{"compound": "Ta5W4Ru intermetallic", "space_group": "No. 123", "method": "DFT (PBEsol)", "C33 [GPa]": 432.4, "C44 [GPa]": 86.69, "Poisson's ratio from the Hill-averaged bulk and shear moduli": 0.337, "polycrystalline longitudinal elastic wave velocity v_l [km s⁻¹]": 4.739, "polycrystalline transverse sound velocity [km s⁻¹]": 2.348, "elastic-constant Debye temperature T_D [K]": 309.4}
{"compound": "Zr6C (zirconium carbide)", "space_group": "No. 162", "method": "HSEsol", "C33 [GPa]": 204.9, "C44 [GPa]": 60.44, "Poisson's ratio from the Hill-averaged bulk and shear moduli": 0.255, "polycrystalline longitudinal elastic wave velocity v_l [km s⁻¹]": 5.560, "polycrystalline transverse sound velocity [km s⁻¹]": 3.190, "elastic-constant Debye temperature T_D [K]": 384.1}